Calculated properties

RPBE//PBE0-D3(BJ) predicts that the gas-phase reaction Si2H6 → 2 SiH3 (remark: not checked against measurements) has a 298 K enthalpy of reaction of 284.2 kJ mol⁻¹.

CCSD(T)//PBE0-D3(BJ) predicts that the gas-phase reaction CoCp(C2H4)2 + NH3 → Co(NH2)(C2H4)2 + CpH (remark: not checked against measurements; a large T1 diagnostic) has a molar enthalpy of reaction, Δ_rH_m, at 298 K of 194.9 kJ mol⁻¹.